the Mg-La-Cu compound MgLaCu2 (#225) (under biaxial strain of +3.6% in the (111) plane, other dimensions fixed) was studied in DFT (LDA), where its density of states within about 0.2 eV of the Fermi level equals 0.748 states/eV per atom, its mean Fermi velocity equals 4.100 10⁵ m/s and its mean in-plane stress, positive in tension equals 4.428 GPa.